Task: estimate the transition-state theory on r²SCAN+rVV10 result for the reaction O-H* + O-Pd(hfac)* → (O)2Pd* + Hhfac (later ligand exchange; following O-H* + Pd(hfac)2 → O-Pd(hfac)* + Hhfac; the grafted Pd is bonded to one O and one OH of the surface) on a-SiO$_2$ at a surface coverage of 4.1 OH/nm² (1.45 nm² cell) (remark: this method missed its lab check on barriers; may be largely strain; one patch of a glass that a learned potential made; the products lie above the transition state).
Answer: log10 of the rate constant of crossing the barrier in s⁻¹ from the start of the path at 100 °C -5.1, log10 of the rate constant of crossing the barrier in s⁻¹ from the start of the path at 200 °C -1.3, log10 of the rate constant of crossing the barrier in s⁻¹ from the start of the path at 300 °C 1.2 and log10 of the rate constant of crossing the barrier in s⁻¹ from the start of the path at 400 °C 2.9

Task: estimate the transition-state theory on r²SCAN+rVV10 result for the reaction NH3(g) → NH2* + H* (dissociative adsorption; NH2 goes to the Sc atom and H to the N atom) at two bonded surface atoms (bare Sc and bare N) on clean GaN (10$\bar{1}$0) (1.32 nm² cell) (remark: this method missed its lab check on barriers).
Answer: log10 of the rate constant in s⁻¹ from the adsorbed state at 700 °C 9.9, log10 of the rate constant in s⁻¹ from the adsorbed state at 900 °C 10.4 and log10 of the rate constant in s⁻¹ from the adsorbed state at 1100 °C 10.9

Q: What does transition-state theory on r²SCAN+rVV10 give for the reaction O-H* + MgCp2 → O-Mg(C5H5)* + CpH (first ligand exchange) on hydroxylated α-Al2O3(0001), with 5.1 terminal OH and 5.1 bridging OH per nm² (1.37 nm² cell) (remark: this method missed its lab check on barriers; other bonds change too)?
A: The log10 of the rate constant (s⁻¹) for reaction from the adsorbed state at 100 °C is 5.5, the log10 of the rate constant (s⁻¹) for reaction from the adsorbed state at 200 °C is 7.0, the log10 of the rate constant (s⁻¹) for reaction from the adsorbed state at 300 °C is 7.9 and the log10 of the rate constant (s⁻¹) for reaction from the adsorbed state at 400 °C is 8.6.

Q: What does transition-state theory on rev-vdW-DF2//r²SCAN+rVV10 give for the reaction Si-N-H* + Ti(NMe2)4 → Si-N-Ti(NMe2)3* + HNMe2 (next cycle's ligand exchange; following N-H* + SiCl4 → N-SiCl3* + HCl and then N-SiCl3* + NH3 → N-SiCl2(NH2)* + HCl and then N-SiCl2(NH2)* + NH3 → N-SiCl(NH2)2* + HCl and then N-SiCl(NH2)2* + NH3 → N-Si(NH2)3* + HCl; the grafted Si is bonded to one NH of the surface) on (0001)-oriented beta-Si$_3$N$_4$ with surface concentrations of 6.0 NH$_2$/nm2 and 6.0 NH/nm2 (1.50 nm² cell) (remark: r2SCAN+rVV10 missed its lab check on barriers)?
A: The log10 of the rate constant (s⁻¹) for reaction from the adsorbed state at 100 °C is 4.5, the log10 of the rate constant (s⁻¹) for reaction from the adsorbed state at 200 °C is 6.0, the log10 of the rate constant (s⁻¹) for reaction from the adsorbed state at 300 °C is 7.1 and the log10 of the rate constant (s⁻¹) for reaction from the adsorbed state at 400 °C is 7.8.

Q: What does transition-state theory on RPBE//r²SCAN+rVV10 give for the reaction AlCl2* → AlCl* + Cl* (decomposition of an adsorbed fragment; the group's Cl moves to a surface Si atom that is three or more bonds from its site) at neighbouring atoms of two dimers in one row (Si-AlCl2 and Si-Cl) on otherwise clean Si(001)-2×1 (2.36 nm² cell) (remark: r2SCAN+rVV10 missed its lab check on barriers; a higher saddle may lie on the way; the surface rearranged as it relaxed)?
A: The decadic logarithm of the unimolecular rate constant in s⁻¹ for barrier crossing at 400 °C is 10.9, the decadic logarithm of the unimolecular rate constant in s⁻¹ for barrier crossing at 600 °C is 11.2, the decadic logarithm of the unimolecular rate constant in s⁻¹ for barrier crossing at 800 °C is 11.3 and the decadic logarithm of the unimolecular rate constant in s⁻¹ for barrier crossing at 1000 °C is 11.4.

Task: estimate the transition-state theory on HSE06-D3(BJ)//r²SCAN+rVV10 result for the reaction NH* → N* + H* (decomposition of an adsorbed fragment; the group's H moves to a surface Ge atom that is two bonds from its site) bridging the two atoms of one dimer (Si and Si) on otherwise clean Si0.5Ge0.5(001)-2×1, strained to the lattice of Si (−2.0%) (2.36 nm² cell) (remark: r2SCAN+rVV10 missed its lab check on barriers; one random arrangement of the alloy).
Answer: common logarithm of the reaction rate constant over the barrier (s⁻¹) at T = 400 °C -2.8, common logarithm of the reaction rate constant over the barrier (s⁻¹) at T = 600 °C 0.8, common logarithm of the reaction rate constant over the barrier (s⁻¹) at T = 800 °C 3.1 and common logarithm of the reaction rate constant over the barrier (s⁻¹) at T = 1000 °C 4.7

Q: What does transition-state theory on HSE06-D3(BJ)//r²SCAN+rVV10 give for the reaction O-H* + O-TiCl3* → (O)2TiCl2* + HCl (later ligand exchange; following O-H* + TiCl4 → O-TiCl3* + HCl; the grafted Ti is bonded to one O and one OH of the surface) on a-InGaZnO$_4$ at a surface coverage of 6.9 OH/nm² (1.16 nm² cell) (remark: r2SCAN+rVV10 missed its lab check on barriers; one patch of a glass that a learned potential made; the products lie above the transition state)?
A: The decadic logarithm of the unimolecular rate constant in s⁻¹ for barrier crossing at 100 °C is 5.9, the decadic logarithm of the unimolecular rate constant in s⁻¹ for barrier crossing at 200 °C is 7.4, the decadic logarithm of the unimolecular rate constant in s⁻¹ for barrier crossing at 300 °C is 8.3 and the decadic logarithm of the unimolecular rate constant in s⁻¹ for barrier crossing at 400 °C is 9.0.

Task: estimate the transition-state theory on RPBE//r²SCAN+rVV10 result for the reaction PH2C(CH3)3(g) → PHC(CH3)3* + H* (dissociative adsorption) at neighbouring atoms of two dimers in one row (bare Ge and bare Ge) on bare Ge(001)-2×1 surface (2.56 nm² cell) (remark: r2SCAN+rVV10 missed its lab check on barriers).
Answer: log10 of the rate constant in s⁻¹ from the adsorbed state at 300 °C 6.1, log10 of the rate constant in s⁻¹ from the adsorbed state at 400 °C 7.1 and log10 of the rate constant in s⁻¹ from the adsorbed state at 500 °C 7.8

Task: estimate the transition-state theory on HSE06-D3(BJ)//r²SCAN+rVV10 result for the etch step (*C)2(*CH)CH + HF(g) + HF(g) → (*C)2(*CH)CF + HF(g) + H2(g) (HF replacing H, with a second HF as the proton's relay) on diamond(100)-(2×1), with one H on each dimer atom (1.01 nm² cell) (remark: r2SCAN+rVV10 missed its lab check on barriers; the saddle may be that of another motion).
Answer: log10 of the rate constant in s⁻¹ for reaction from the adsorbed state at 25 °C -41.5, log10 of the rate constant in s⁻¹ for reaction from the adsorbed state at 250 °C -18.1 and log10 of the rate constant in s⁻¹ for reaction from the adsorbed state at 600 °C -5.6

Q: What does transition-state theory on r²SCAN+rVV10 give for the ligand transfer F* + AlCl(CH3)2 → Cl* + AlF(CH3)2, which hands Cl to a top Zr atom (originally bonded to 6 F) on β-ZrF$_4$ ($\bar{1}$11) facet (1.80 nm² cell) (remark: this method missed its lab check on barriers; a barrierless path may exist; a higher saddle may lie on the way; a lower path may exist; the products lie above the transition state)?
A: The log10 of the rate constant (s⁻¹) from the adsorbed state at 150 °C is 4.9, the log10 of the rate constant (s⁻¹) from the adsorbed state at 250 °C is 6.5 and the log10 of the rate constant (s⁻¹) from the adsorbed state at 350 °C is 7.6.

Q: What does transition-state theory on r²SCAN+rVV10 give for the reaction H* + H* → H2(g) (recombinative desorption) at two bonded surface atoms (Ga-H and As-H) on otherwise clean GaAs(110) under +3.0% in-plane strain (1.44 nm² cell) (remark: this method missed its lab check on barriers; a higher saddle may lie on the way)?
A: The common logarithm of the reaction rate constant over the barrier (s⁻¹) at T = 400 °C is 3.1, the common logarithm of the reaction rate constant over the barrier (s⁻¹) at T = 550 °C is 4.9 and the common logarithm of the reaction rate constant over the barrier (s⁻¹) at T = 700 °C is 6.2.

Q: What does transition-state theory on rev-vdW-DF2//r²SCAN+rVV10 give for the etch step *Ga + *NH + HCl(g) + H2O(g) → *Ga-Cl + *NH-H + H2O(g) (HCl splitting its H-Cl bond over Ga and NH, with H2O as the proton's relay) on (10$\bar{1}$0) face of GaN with one F adsorbed on each topmost Ga site and one H on each topmost N site (0.99 nm² cell) (remark: not checked against measurements; a barrierless path may exist; the products lie above the transition state)?
A: The log10 of the rate constant in s⁻¹ for reaction from the adsorbed state at 25 °C is -19.0, the log10 of the rate constant in s⁻¹ for reaction from the adsorbed state at 250 °C is -6.6 and the log10 of the rate constant in s⁻¹ for reaction from the adsorbed state at 600 °C is 0.0.